DFT results

crystal; system; method; remark; result
otherwise adsorbate-free Si(001)-(2×1); reaction Br* + H* → HBr(g) (recombinative desorption) at the two atoms of one dimer (Si-Br and Si-H), 2.36 nm² supercell; RPBE//r2SCAN+rVV10; "r2SCAN+rVV10 missed its lab check on barriers; a lower path may exist; no saddle was found"; forward reaction barrier, Ea,fwd 2.36 eV
hydroxylated α-cristobalite SiO2(101) with 4.9 single silanols per nm²; "reaction O-Mo(NMe2)3* → O-Mo(NMe2)(NMeCH2)* + HNMe2 (hydrogen transfer between ligands; following O-H* + Mo(NMe2)4 → O-Mo(NMe2)3* + HNMe2; the grafted Mo is bonded to one O of the surface), 1.63 nm² supercell"; ωB97M-V//r2SCAN+rVV10; "not checked against measurements; a spin crossing wasn't calculated"; "forward reaction barrier, Ea,fwd 1.49 eV; reverse activation energy from the adsorbed products 1.18 eV; maximum uphill energy along the full pathway through desorption, from any state to any later one 1.49 eV"